Computed values

Compound; Space group; Case; Theory; Remark; Lowest q = 0 optical phonon frequency ν_opt (minus sign if imaginary) [cm⁻¹]
ordered Sc0.8In0.2N; Immm; -; PET-OMat-S (machine-learned potential); -; 116.2
CdHg5S6; Pm; -; PET-OMat-S (machine-learned potential); -; 24.96
NiAs-type SnCu; -; -3% [0001] uniaxial strain; PBEsol; -; 117.9
ordered Hg0.5Zn0.5S0.5Se0.5; R3m; [0001] axis strained by -3.6%, remaining dimensions unchanged; LDA; -; -33.41
ThPd2Si2; I4/mmm; (001) in-plane biaxial strain of +0.8%; SevenNet-l3i5 (machine-learned potential); -; 84.53
PTaO4; Cmmm; -; PBEsol; -; 124.5
BiAl3O6; Cm; -; MACE-MPA-0+D3(BJ) (machine-learned potential); -; -73.69
Ge2Si; Fm-3m; -; PBEsol; -; 139.0
VN; P63/mmc; +1% biaxial strain in the (0001) plane; PBEsol; -; 246.3
Sc2InGaS6; P-3m1; -; AM05; -; 28.27
RbY2CuS4; Cmcm; -; PBEsol; -; 45.62
Ta2Ru3Ni3; Pmmm; -; PET-OMat-S (machine-learned potential); -; 103.9
Sr2SnMnO6; P4/mmm; -; PET-OMat-S (machine-learned potential); not the ground state; 87.05
cadmium(II) sulfide; P63mc; with the lattice vectors of CdSe; PBEsol; -; 50.35
IrCoNi2Si4; Pm; -; PET-OMat-S (machine-learned potential); -; 123.8
Pb3MgSe4; R-3m; -; PBE; -; 37.11